Computed values

SbN2F5 (space group Immm) / HSE06+D3 / calculated maximum bandgap in the neighbourhood of the Fermi energy: 6.342 eV / calculated highest occupied to lowest unoccupied eigenvalue gap: 6.342 eV
TaWS3Se (space group Cm), 2D form, 1-layer slab / vdW-DF-cx / calculated bandgap: 0.00 eV
(11-20) CuGe surface (space group P6_3/mmc), 11.3 Å thick film / r2SCAN meta-GGA / surface energy: 1.06 J/m²
RhNiPt3 (space group Cm) / r2SCAN meta-GGA / mean Ni–neighbor distance (12 nearest neighbors): 2.715 Å / mean Pt–neighbor distance (12 nearest neighbors): 2.727 Å